First-principles data

r2SCAN+rVV10 predicts that CdSiN2 in I-42d has a formation energy of -0.79 eV per atom.